DFT results

We ran PBE0 on Tl₂Ti₂AsPSe₁₀ (Cm) (remark: doubtful: it includes the strain energy of another functional's geometry) and found that its energy of mixing from TlTiPSe5 and TlTiAsSe5 in the P-1 structure is 0.274 meV/atom.